| Compound | Space group | Theory | Result |
|---|---|---|---|
| ZrTi5N4 | C2/m | DFT (r2SCAN) | electric field gradient (EFG) V_zz at zirconium nuclei -5.28 ×10²¹ V/m²; EFG asymmetry parameter η at the Zr site 0.41; Zr quadrupolar coupling constant C_Q (absolute value) 22.5 MHz; highest Zr NQR frequency 6.54 MHz |
| Tl5IBr4 | I4/mmm | r2SCAN+rVV10 | electric field gradient (EFG) V_zz at iodine nuclei 0.82 ×10²¹ V/m²; EFG asymmetry parameter η at the I site 0.00; I quadrupolar coupling constant C_Q (absolute value) 13.7 MHz; highest I NQR frequency 4.10 MHz |
| α-cristobalite aluminum phosphate | - | DFT (r2SCAN) | electric field gradient (EFG) V_zz at aluminum nuclei -0.33 ×10²¹ V/m²; EFG asymmetry parameter η at the Al site 0.77; Al quadrupolar coupling constant C_Q (absolute value) 1.19 MHz; highest Al NQR frequency 0.326 MHz; electric field gradient (EFG) V_zz at phosphorus nuclei 0.48 ×10²¹ V/m²; EFG asymmetry parameter η at the P site 0.65 |
| DyFe2B2 | I4/mmm | DFT (r2SCAN) | electric field gradient (EFG) V_zz at iron nuclei -0.98 ×10²¹ V/m²; EFG asymmetry parameter η at the Fe site 0.00; electric field gradient (EFG) V_zz at boron nuclei 0.79 ×10²¹ V/m²; EFG asymmetry parameter η at the B site 0.00; B quadrupolar coupling constant C_Q (absolute value) 0.771 MHz; highest B NQR frequency 0.385 MHz |
| MgPd6Sb | P4/mmm | DFT (r2SCAN) | electric field gradient (EFG) V_zz at magnesium nuclei -0.28 ×10²¹ V/m²; EFG asymmetry parameter η at the Mg site 0.00; Mg quadrupolar coupling constant C_Q (absolute value) 1.33 MHz; highest Mg NQR frequency 0.399 MHz; electric field gradient (EFG) V_zz at antimony nuclei 0.70 ×10²¹ V/m²; EFG asymmetry parameter η at the Sb site 0.00 |
| AuAlS2 | Pccm | r2SCAN+rVV10 | electric field gradient (EFG) V_zz at aluminum nuclei -1.30 ×10²¹ V/m²; EFG asymmetry parameter η at the Al site 0.47; Al quadrupolar coupling constant C_Q (absolute value) 4.59 MHz; highest Al NQR frequency 1.32 MHz; electric field gradient (EFG) V_zz at sulfur nuclei 5.00 ×10²¹ V/m²; EFG asymmetry parameter η at the S site 0.87 |
| Na2LiPt2O6 | C2/m | DFT (r2SCAN) | electric field gradient (EFG) V_zz at sodium nuclei -0.72 ×10²¹ V/m²; EFG asymmetry parameter η at the Na site 0.52; Na quadrupolar coupling constant C_Q (absolute value) 1.82 MHz; highest Na NQR frequency 0.949 MHz; electric field gradient (EFG) V_zz at lithium nuclei 0.04 ×10²¹ V/m²; EFG asymmetry parameter η at the Li site 0.39 |
| Hg3Po2Br2 | I213 | r2SCAN+rVV10 | electric field gradient (EFG) V_zz at polonium nuclei -8.22 ×10²¹ V/m²; EFG asymmetry parameter η at the Po site 0.00; electric field gradient (EFG) V_zz at bromine nuclei -5.65 ×10²¹ V/m²; EFG asymmetry parameter η at the Br site 0.00; Br quadrupolar coupling constant C_Q (absolute value) 42.2 MHz; highest Br NQR frequency 21.1 MHz |
| Pt2B | Fddd | DFT (r2SCAN) | electric field gradient (EFG) V_zz at boron nuclei -0.28 ×10²¹ V/m²; EFG asymmetry parameter η at the B site 0.45; B quadrupolar coupling constant C_Q (absolute value) 0.272 MHz; highest B NQR frequency 0.141 MHz |
| SrPd5 | P6/mmm | DFT (r2SCAN) | electric field gradient (EFG) V_zz at strontium nuclei 5.07 ×10²¹ V/m²; EFG asymmetry parameter η at the Sr site 0.00; Sr quadrupolar coupling constant C_Q (absolute value) 37.4 MHz; highest Sr NQR frequency 6.24 MHz |
| Ge(NH2)2F2 | C2/m | r2SCAN+rVV10 | electric field gradient (EFG) V_zz at germanium nuclei 9.53 ×10²¹ V/m²; EFG asymmetry parameter η at the Ge site 0.02; Ge quadrupolar coupling constant C_Q (absolute value) 45.2 MHz; highest Ge NQR frequency 7.53 MHz; electric field gradient (EFG) V_zz at nitrogen nuclei -2.49 ×10²¹ V/m²; EFG asymmetry parameter η at the N site 0.95 |
| KBa2RhH8 | P-3m1 | DFT (r2SCAN) | electric field gradient (EFG) V_zz at potassium nuclei -0.39 ×10²¹ V/m²; EFG asymmetry parameter η at the K site 0.00; K quadrupolar coupling constant C_Q (absolute value) 0.564 MHz; highest K NQR frequency 0.282 MHz; electric field gradient (EFG) V_zz at barium nuclei 0.21 ×10²¹ V/m²; EFG asymmetry parameter η at the Ba site 0.00 |
| ZrTi3 | Cmcm | DFT (r2SCAN) | electric field gradient (EFG) V_zz at zirconium nuclei 6.68 ×10²¹ V/m²; EFG asymmetry parameter η at the Zr site 0.16; Zr quadrupolar coupling constant C_Q (absolute value) 28.4 MHz; highest Zr NQR frequency 8.48 MHz |
| Cs2PbNp2Se6 | C2/m | r2SCAN+rVV10 | electric field gradient (EFG) V_zz at cesium nuclei -9.83 ×10²¹ V/m²; EFG asymmetry parameter η at the Cs site 0.35; Cs quadrupolar coupling constant C_Q (absolute value) 0.815 MHz; highest Cs NQR frequency 0.172 MHz; electric field gradient (EFG) V_zz at lead nuclei -2.26 ×10²¹ V/m²; EFG asymmetry parameter η at the Pb site 0.21 |
| Sc3Cu | Immm | DFT (r2SCAN) | electric field gradient (EFG) V_zz at copper nuclei -2.59 ×10²¹ V/m²; EFG asymmetry parameter η at the Cu site 0.67; Cu quadrupolar coupling constant C_Q (absolute value) 13.8 MHz; highest Cu NQR frequency 7.39 MHz |
| Zr2GaSi | Amm2 | DFT (r2SCAN) | electric field gradient (EFG) V_zz at gallium nuclei -3.26 ×10²¹ V/m²; EFG asymmetry parameter η at the Ga site 0.62; Ga quadrupolar coupling constant C_Q (absolute value) 13.5 MHz; highest Ga NQR frequency 7.15 MHz; electric field gradient (EFG) V_zz at silicon nuclei -1.44 ×10²¹ V/m²; EFG asymmetry parameter η at the Si site 0.23 |